crystal  system  functional  remark  result
substitutional Ru on Si sites at the (101) twin boundary of C54-TiSi2  one solute atom per 0.80 nm², Miller indices for the setting with short a, intermediate b and long c  RPBE  not checked against measurements  Rice-Wang change in the work of separation per solute atom (negative if embrittling) (solute at its most stable site on either fracture surface) -0.60 eV
C_Si at the coincidence interface of tetragonal MoSi2(110) with elemental Ru(0001)  Γ = 1/1.24 atoms/nm², 7:19 interface supercell, twisted by 4.2°, Ru lattice strained 1.6% and 1.3%  r²SCAN  this method missed its lab check; an idealized interface, with no sites tried inside the Ru; the conductor would break within itself first  Rice-Wang change in the work of separation per solute atom (negative if embrittling) (solute on the Ru fracture surface) -1.30 eV; change in the work of separation per area (solute on the Ru fracture surface) -0.17 J/m²
interstitial B at the Σ5 (310)[001] symmetric tilt grain boundary in θ-CuAl2  A = 0.91 nm² per solute  GGA-PBEsol  not checked against measurements; on the faces it's nearly two separate defects; the fracture surfaces are metastable  Rice-Wang change in the work of separation per solute atom (negative if embrittling) (solute at its most stable site on either fracture surface) -0.35 eV
Re at the Cu/TaN coincidence phase boundary, (111) plane of Cu against the Ta-terminated (0001) plane of WC-type TaN  area per solute 0.66 nm², supercell with 4:3 surface cells, rotation angle 30°, in-plane strains in TaN of -0.6% and -0.6%  GGA-PBEsol  the same calculation in r2SCAN missed its lab check; an idealized interface, with no sites tried inside the TaN; the conductor would break within itself first  Rice-Wang change in the work of separation per solute atom (negative if embrittling) (solute on the TaN fracture surface) 0.82 eV
Ta substituting for Al at the coincidence interface of NiAl(110) with O-terminated α-quartz SiO2(0001)  one solute atom per 1.74 nm², matched at 15:8 surface cells, rotated by 30°, SiO2 strained by 2.9% and 0.8%  r²SCAN  this method missed its lab check; an idealized interface, with no sites tried inside the SiO2; the partner has distorted; the fracture surfaces are metastable; the conductor would break within itself first; the bare oxygen-rich face may have a lower form  Rice-Wang change in the work of separation per solute atom (negative if embrittling) (solute on the NiAl fracture surface) 0.77 eV; change in the work of separation per area (solute on the NiAl fracture surface) 0.07 J/m²
aluminum segregated at the Mo(110)∥Ti(0001) coincidence interface  Γ = 1/1.05 atoms/nm², 15:14 interface supercell, twisted by 0.4°, Ti lattice strained 1.4% and -0.6%  RPBE  the same calculation in r2SCAN missed its lab check; an idealized interface, with no sites tried inside the Ti; the partner has distorted; a lower, rearranged form isn't counted; may depend strongly on the coverage; the host has moments that may be an artifact  Rice-Wang change in the work of separation per solute atom (negative if embrittling) (solute on the Ti fracture surface) 0.91 eV
Σ3 (112)[1-10] symmetric tilt CSL boundary in CsCl-type RhAl with Rh substituted by Zr  A = 0.87 nm² per solute  RPBE  not checked against measurements  Rice-Wang change in the work of separation per solute atom (negative if embrittling) (solute at its most stable site on either fracture surface) -1.17 eV
Ti substituting for Ni at the NiAl(110)/Si-terminated 3C-SiC(111) coincidence interface  area per solute 1.16 nm², supercell with 10:14 surface cells, rotation angle 10.9°, in-plane strains in SiC of 1.4% and -0.6%  r²SCAN  this method missed its lab check; an idealized interface, with no sites tried inside the SiC; includes a transfer of charge that parted faces wouldn't have  Rice-Wang change in the work of separation per solute atom (negative if embrittling) (solute on the SiC fracture surface) 1.28 eV; change in the work of separation per area (solute on the SiC fracture surface) 0.18 J/m²